1. Sc₃As₂S (101̄3) [P3̄m1]: DFT (r2SCAN) surface formation energy 0.8 J/m²
2. murdochite-type Ni6MnO8 [Fm-3m]: DFT (PBEsol) crystal density 6.45 g/cc, energy above the lowest-energy combination of other phases 185 meV atom⁻¹